Formula & Symmetry & System & Theory & Remark & Result \\
\hline
wurtzite gallium(III) nitride & P6₃mc & complex formed by a Mn atom occupying a Ga lattice site and interstitial Li, charge 0, spin 5/2, about Cs symmetry, nucleus: N with 1 Li at 1.94 Å, 3 Ga at 1.94 to 1.95 Å and 1 Mn at 2.15 Å, 2.15 Å from the atom with the most spin & r2SCAN on HSE06 geometries & in a test radical the isotropic part was over 25% off the all-electron value & isotropic part of the nitrogen-14 hyperfine tensor 3.77 MHz; axial part b of the ¹⁴N hyperfine interaction (A∥ = a_iso + 2b) 0.43 MHz \\
thermal ALD of Cu on Cu(111) from [Cu(iPr-amd)]2, then AlH3(N(CH3)3) & - & doses: 10 Pa for 2 s then 100 Pa for 10 s, with 5 s purges, iPr-amd: N,N'-diisopropylacetamidinate & a mean-field microkinetic model on rev-vdW-DF2 (worse than guessing on published processes) & this model missed its lab check; the precursor already loosens a ligand as it lands; the model has no sink for the precursor's carbon, so any that stays limits growth; unlimited, CVD-like growth from an endless supply of gas, off the film's composition, with solid C favoured; the co-reactant alone keeps depositing its own metal & net Cu deposition per ALD cycle at 400 °C 21000 atoms/nm² \\
reaction 9 MoO2Br2(g) + 13 SiCl4(g) + 26 H2(g) → Mo3Si(s) + 6 MoOBr3(g) + 12 SiO(g) + 52 HCl(g) & - & - & ωB97M-V with measured sublimation enthalpies and rev-vdW-DF2's formation energy of the solid & this method missed its lab check & reaction enthalpy at 298 K 49.78 eV \\
zinc-blende indium(III) phosphide & - & complex formed by a Mg atom occupying an In lattice site and a P vacancy, charge +1, spin 1/2, about C3v symmetry, nucleus: In with 3 P at 2.52 Å, with the most spin, mean of 3 alike & HSE06 & this charge is never the stable one; the isotropic part lacks core polarization & principal ¹¹⁵In hyperfine coupling constant of smallest magnitude 160 MHz; ¹¹⁵In A-tensor principal component (middle in magnitude) 161 MHz; largest-magnitude principal value of the ¹¹⁵In hyperfine tensor 309 MHz \\